WMo3 (Fm-3m) by PBEsol + SOC => EPC constant λ 0.38, share of the total EPC constant due to the three lowest-frequency phonon branches 24 %, superconducting transition temperature 0.28 K, Tc^aniso 0.37 K, critical temperature Tc estimated with McMillan's equation 0.31 K, superconducting transition temperature from the Allen–Dynes formula 0.32 K
CaMg2Zn9 (R-3m, No. 166) by DFT-r2SCAN => EPC constant λ 0.36, share of the total EPC constant due to the three lowest-frequency phonon branches 16 %, superconducting transition temperature 0.11 K, Tc^aniso 0.11 K, critical temperature Tc estimated with McMillan's equation 0.13 K, superconducting transition temperature from the Allen–Dynes formula 0.13 K
HoAgPb (P6_3mc, No. 186) by DFT-r2SCAN => EPC constant λ 0.10, share of the total EPC constant due to the three lowest-frequency phonon branches 30 %, superconducting transition temperature neglecting 4f magnetic moments 0.00 K, Tc (anisotropic gap, no 4f moments) 0.00 K, phonon-enhanced Sommerfeld coefficient 0.96 mJ/(K² mol of formula units), total DOS at the Fermi level (both spins) 0.12 per eV per atom
MgTa3Ru4 (I4/mmm, No. 139) by PBEsol + SOC => EPC constant λ 0.41, share of the total EPC constant due to the three lowest-frequency phonon branches 18 %, superconducting transition temperature 0.36 K, Tc^aniso 0.84 K, critical temperature Tc estimated with McMillan's equation 0.41 K, superconducting transition temperature from the Allen–Dynes formula 0.42 K
BiNiSe (P2_13, No. 198) by PBEsol + SOC => EPC constant λ 0.32, share of the total EPC constant due to the three lowest-frequency phonon branches 12 %, superconducting transition temperature 0.00 K, Tc^aniso 0.00 K, phonon-enhanced Sommerfeld coefficient 5.4 mJ/(K² mol of formula units), total DOS at the Fermi level (both spins) 0.58 per eV per atom
TmPd2Sn (Fm-3m, No. 225) by DFT-r2SCAN => EPC constant λ 0.97, share of the total EPC constant due to the three lowest-frequency phonon branches 73 %, superconducting transition temperature neglecting 4f magnetic moments 3.9 K, Tc (anisotropic gap, no 4f moments) 4.0 K, Tc (McMillan, no 4f moments) 4.0 K, Allen-Dynes superconducting critical temperature in the absence of 4f moments 4.2 K [experimental value: superconducting temperature 1.77 K (D0_3 (BiF3 type))]
CaPdPb (P-62m, No. 189) by PBEsol + SOC => EPC constant λ 0.32, share of the total EPC constant due to the three lowest-frequency phonon branches 32 %, superconducting transition temperature 0.00 K, Tc^aniso 0.00 K, phonon-enhanced Sommerfeld coefficient 3.6 mJ/(K² mol of formula units), total DOS at the Fermi level (both spins) 0.39 per eV per atom
ZrSiTe (P4/nmm) by DFT-r2SCAN => EPC constant λ 0.20, share of the total EPC constant due to the three lowest-frequency phonon branches 16 %, superconducting transition temperature 0.00 K, Tc^aniso 0.00 K, phonon-enhanced Sommerfeld coefficient 1.9 mJ/(K² mol of formula units), total DOS at the Fermi level (both spins) 0.22 per eV per atom
Zr2Sb (I4/mmm) by DFT-r2SCAN => EPC constant λ 0.42, share of the total EPC constant due to the three lowest-frequency phonon branches 36 %, superconducting transition temperature 0.30 K, Tc^aniso 0.61 K, critical temperature Tc estimated with McMillan's equation 0.38 K, superconducting transition temperature from the Allen–Dynes formula 0.38 K
Ca3AuIn3Ge2 (P-62m, No. 189) by PBEsol + SOC => EPC constant λ 0.17, share of the total EPC constant due to the three lowest-frequency phonon branches 18 %, superconducting transition temperature 0.00 K, Tc^aniso 0.00 K, phonon-enhanced Sommerfeld coefficient 4.7 mJ/(K² mol of formula units), total DOS at the Fermi level (both spins) 0.19 per eV per atom
Ho2Au2In (P4/mbm, No. 127) by DFT-r2SCAN => EPC constant λ 0.54, share of the total EPC constant due to the three lowest-frequency phonon branches 30 %, superconducting transition temperature neglecting 4f magnetic moments 0.74 K, Tc (anisotropic gap, no 4f moments) 1.0 K, Tc (McMillan, no 4f moments) 0.88 K, Allen-Dynes superconducting critical temperature in the absence of 4f moments 0.90 K
NdRh2P2 (P4/nmm) by DFT-r2SCAN => EPC constant λ 0.55, share of the total EPC constant due to the three lowest-frequency phonon branches 17 %, superconducting transition temperature neglecting 4f magnetic moments 2.3 K, Tc (anisotropic gap, no 4f moments) 3.2 K, Tc (McMillan, no 4f moments) 2.6 K, Allen-Dynes superconducting critical temperature in the absence of 4f moments 2.7 K
TmCoSi2 (Cmcm, No. 63) by DFT-r2SCAN => EPC constant λ 0.46, share of the total EPC constant due to the three lowest-frequency phonon branches 20 %, superconducting transition temperature neglecting 4f magnetic moments 0.83 K, Tc (anisotropic gap, no 4f moments) 0.94 K, Tc (McMillan, no 4f moments) 0.99 K, Allen-Dynes superconducting critical temperature in the absence of 4f moments 1.0 K
ullmannite-type PdSbTe by PBEsol + SOC => EPC constant λ 0.37, share of the total EPC constant due to the three lowest-frequency phonon branches 18 %, superconducting transition temperature 0.11 K, Tc^aniso 0.16 K, critical temperature Tc estimated with McMillan's equation 0.13 K, superconducting transition temperature from the Allen–Dynes formula 0.13 K [experimental value: PdSbTe (phase not stated): superconducting temperature 1.2 K]
LaIrAs (I4_1md, No. 109) by PBEsol + SOC => EPC constant λ 0.84, share of the total EPC constant due to the three lowest-frequency phonon branches 36 %, superconducting transition temperature 4.4 K, Tc^aniso 4.5 K, critical temperature Tc estimated with McMillan's equation 4.6 K, superconducting transition temperature from the Allen–Dynes formula 4.8 K [experimental value: electron–phonon coupling constant 0.58, superconducting temperature 3.1 K]
Ti5P3 (Pnma) by DFT-PBEsol => EPC constant λ 0.56, share of the total EPC constant due to the three lowest-frequency phonon branches 11 %, superconducting transition temperature 2.7 K, Tc^aniso 2.7 K, critical temperature Tc estimated with McMillan's equation 3.0 K, superconducting transition temperature from the Allen–Dynes formula 3.1 K
Y3SiTe2 (Immm, No. 71) by DFT-r2SCAN => EPC constant λ 0.24, share of the total EPC constant due to the three lowest-frequency phonon branches 18 %, superconducting transition temperature 0.00 K, Tc^aniso 0.00 K, phonon-enhanced Sommerfeld coefficient 5.9 mJ/(K² mol of formula units), total DOS at the Fermi level (both spins) 0.34 per eV per atom
TaW (Cm, No. 8) by DFT-r2SCAN => EPC constant λ 0.35, share of the total EPC constant due to the three lowest-frequency phonon branches 26 %, superconducting transition temperature 0.00 K, Tc^aniso 0.10 K, phonon-enhanced Sommerfeld coefficient 4.2 mJ/(K² mol of formula units), total DOS at the Fermi level (both spins) 0.66 per eV per atom
Sc3Ru2Zn (P4/mmm, No. 123) by DFT-r2SCAN => EPC constant λ 0.35, share of the total EPC constant due to the three lowest-frequency phonon branches 43 %, superconducting transition temperature 0.00 K, Tc^aniso 0.24 K, phonon-enhanced Sommerfeld coefficient 12 mJ/(K² mol of formula units), total DOS at the Fermi level (both spins) 0.62 per eV per atom
Y3PdAl3Si2 (P-62m, No. 189) by DFT-r2SCAN => EPC constant λ 0.46, share of the total EPC constant due to the three lowest-frequency phonon branches 17 %, superconducting transition temperature 0.94 K, Tc^aniso 1.4 K, critical temperature Tc estimated with McMillan's equation 1.1 K, superconducting transition temperature from the Allen–Dynes formula 1.1 K
Y5SbP4 (R-3m, No. 166) by DFT-r2SCAN => EPC constant λ 0.16, share of the total EPC constant due to the three lowest-frequency phonon branches 22 %, superconducting transition temperature 0.00 K, Tc^aniso 0.00 K, phonon-enhanced Sommerfeld coefficient 3.9 mJ/(K² mol of formula units), total DOS at the Fermi level (both spins) 0.14 per eV per atom
Hf2PSe2 (R-3m) by PBEsol + SOC => EPC constant λ 0.39, share of the total EPC constant due to the three lowest-frequency phonon branches 36 %, superconducting transition temperature 0.20 K, Tc^aniso 0.22 K, critical temperature Tc estimated with McMillan's equation 0.23 K, superconducting transition temperature from the Allen–Dynes formula 0.23 K
HfNiAu (I4mm) by PBEsol + SOC => EPC constant λ 0.22, share of the total EPC constant due to the three lowest-frequency phonon branches 40 %, superconducting transition temperature 0.00 K, Tc^aniso 0.00 K, phonon-enhanced Sommerfeld coefficient 3.3 mJ/(K² mol of formula units), total DOS at the Fermi level (both spins) 0.38 per eV per atom
Ca2Pt2Ga (C2/c) by PBEsol + SOC => EPC constant λ 0.25, share of the total EPC constant due to the three lowest-frequency phonon branches 13 %, superconducting transition temperature 0.00 K, Tc^aniso 0.00 K, phonon-enhanced Sommerfeld coefficient 5.1 mJ/(K² mol of formula units), total DOS at the Fermi level (both spins) 0.34 per eV per atom
Nb10Si6C (P-31m, No. 162) by DFT-r2SCAN => EPC constant λ 0.47, share of the total EPC constant due to the three lowest-frequency phonon branches 9 %, superconducting transition temperature 1.3 K, Tc^aniso 1.4 K, critical temperature Tc estimated with McMillan's equation 1.5 K, superconducting transition temperature from the Allen–Dynes formula 1.5 K
CaRh6As4 (P-6m2) by DFT-r2SCAN => EPC constant λ 0.52, share of the total EPC constant due to the three lowest-frequency phonon branches 19 %, superconducting transition temperature 1.4 K, Tc^aniso 1.5 K, critical temperature Tc estimated with McMillan's equation 1.6 K, superconducting transition temperature from the Allen–Dynes formula 1.6 K
tetragonal HfH2 by DFT-r2SCAN => EPC constant λ 0.23, share of the total EPC constant due to the three lowest-frequency phonon branches 83 %, superconducting transition temperature 0.00 K, Tc^aniso 0.00 K, phonon-enhanced Sommerfeld coefficient 1.3 mJ/(K² mol of formula units), total DOS at the Fermi level (both spins) 0.15 per eV per atom
Sc3NiPt2In3 (P-62m, No. 189) by PBEsol + SOC => EPC constant λ 0.49, share of the total EPC constant due to the three lowest-frequency phonon branches 32 %, superconducting transition temperature 0.72 K, Tc^aniso 0.87 K, critical temperature Tc estimated with McMillan's equation 0.89 K, superconducting transition temperature from the Allen–Dynes formula 0.91 K
Sc5Bi4Se (I4/mmm, No. 139) by PBEsol + SOC => EPC constant λ 0.38, share of the total EPC constant due to the three lowest-frequency phonon branches 17 %, superconducting transition temperature 0.13 K, Tc^aniso 4.6 K, critical temperature Tc estimated with McMillan's equation 0.15 K, superconducting transition temperature from the Allen–Dynes formula 0.15 K
Y2PdPt3Al2 (P3m1, No. 156) by PBEsol + SOC => EPC constant λ 0.35, share of the total EPC constant due to the three lowest-frequency phonon branches 24 %, superconducting transition temperature 0.00 K, Tc^aniso 0.10 K, phonon-enhanced Sommerfeld coefficient 14 mJ/(K² mol of formula units), total DOS at the Fermi level (both spins) 0.53 per eV per atom
beta-MoB by DFT-r2SCAN => EPC constant λ 0.57, share of the total EPC constant due to the three lowest-frequency phonon branches 42 %, superconducting transition temperature 4.3 K, Tc^aniso 4.7 K, critical temperature Tc estimated with McMillan's equation 4.8 K, superconducting transition temperature from the Allen–Dynes formula 4.9 K
PrB2C2 (P4/mbm, No. 127) by DFT-r2SCAN => EPC constant λ 0.43, share of the total EPC constant due to the three lowest-frequency phonon branches 12 %, superconducting transition temperature neglecting 4f magnetic moments 0.97 K, Tc (anisotropic gap, no 4f moments) 1.1 K, Tc (McMillan, no 4f moments) 1.2 K, Allen-Dynes superconducting critical temperature in the absence of 4f moments 1.3 K